- GaAl4N5 [Imm2], C substituting for N (next to 2 Al and 2 Ga), 10% C: PBEsol (remark: doubtful) cell spin magnetic moment 0.499 μB, highest spin moment of any atom 0.127 μB
- orthorhombic CaCdPCl [Pmm2, #25], S_Cl center, dopant: S, 25%: PBE (remark: doubtful) cell spin magnetic moment 0.140 μB, highest spin moment of any atom 0.012 μB
- hexagonal Mo2SSe3 [P-6m2, #187], Bi_Mo center (site 1 of 3), 1 in every 12 substituted: PBE+D3(BJ) (remark: doubtful) cell spin magnetic moment 0.484 μB, highest spin moment of any atom 0.169 μB
- GeSi5N8 [Pm], Al substituting for Si (site 1 of 5), 10% Al: PBEsol (remark: doubtful: the moment doesn't fit the electron count, so bands are partly filled on this k-mesh) cell spin magnetic moment 0.671 μB, highest spin moment of any atom 0.118 μB
- monoclinic MgSn2O3 [P2_1/m, #11], Au_Mg center, 1 in every 4 substituted: PBE cell spin magnetic moment 1 μB, highest spin moment of any atom 0.452 μB
- BaPS3 [P21/c], Ge substituting for P, 12.5% Ge: PBEsol (remark: doubtful) cell spin magnetic moment 1 μB
- trigonal WMoS2Se2 [P3m1, #156], Sb_Se center (next to 3 W), 1 in every 8 substituted: PBEsol (remark: doubtful) cell spin magnetic moment 0.000 μB, highest spin moment of any atom 0.000 μB
- tetragonal MnZnTe2 [P-4m2, #115], V_Mn× center, supercell of 32 atoms: PBE cell spin magnetic moment 3 μB, highest spin moment of any atom 4.635 μB
- trigonal Bi3Te2Se [P3m1, #156], Br_Se center (site 1 of 2), 1 in every 6 substituted: LDA (remark: doubtful) cell spin magnetic moment 0.000 μB, highest spin moment of any atom 0.000 μB
- monoclinic K4Ta2Sb2O11N [Pm, #6], two solute atoms far from each other: LDA cell spin magnetic moment 2 μB, highest spin moment of any atom 0.729 μB
- parascandolaite (potassium trifluoromagnesate), V_Mg× center, supercell of 40 atoms: PBEsol cell spin magnetic moment 2 μB, highest spin moment of any atom 0.195 μB
- GaAl3O6 [R3], neutral Al vacancy (site 3 of 3), 40-atom cell: PBE cell spin magnetic moment 3 μB, highest spin moment of any atom 0.455 μB